{"compound": "CdSnPSb", "space_group": "R3m", "system": "at 2 GPa", "method": "GGA-PBEsol", "change in volume [%]": -3.680}
{"compound": "Ag5AsBr2", "space_group": "R-3m, no. 166", "system": "at 1 gigapascals", "method": "GGA-PBEsol", "change in volume [%]": -2.037}
{"compound": "t-HfO2", "system": "at 2.5 gigapascals", "method": "GGA-PBE", "change in volume [%]": -1.380}
{"compound": "ordered Sn0.2Si0.8C", "space_group": "I-4, no. 82", "system": "at 6 gigapascals", "method": "GGA-PBEsol", "change in volume [%]": -2.767}
{"compound": "Lu2Ge2O5", "space_group": "P-3m1, no. 164", "system": "at 8 gigapascals", "method": "GGA-PBE", "change in volume [%]": -13.54}
{"compound": "BaSrHf2O6", "space_group": "P4/mmm", "system": "at 5 GPa", "method": "GGA-PBE", "change in volume [%]": -2.930}
{"compound": "CuAu-I ordered InGaAs2", "space_group": "P-4m2", "system": "at 1.5 GPa", "method": "GGA-PBEsol", "change in volume [%]": -2.276}
{"compound": "ZrWN2 (zirconium tungsten nitride)", "space_group": "P4/mmm, no. 123", "system": "at 3 gigapascals", "method": "GGA-PBEsol", "change in volume [%]": -0.909}
{"compound": "ordered In0.5Al0.5Sb", "space_group": "P-4m2, no. 115", "system": "at 2 gigapascals", "method": "LDA", "change in volume [%]": -3.453}
{"compound": "Ta-Mo-Co compound TaMoCo6", "space_group": "P4/mmm, no. 123", "system": "at 2.5 gigapascals", "method": "GGA-PBEsol", "change in volume [%]": -0.860}
{"compound": "Ga2AlP3", "space_group": "I-4m2", "system": "at 8 GPa", "method": "GGA-PBE", "change in volume [%]": -8.107}
{"compound": "La2MoSbSe2", "space_group": "P-4m2, no. 115", "system": "at 1 gigapascals", "method": "GGA-PBE", "change in volume [%]": -1.492}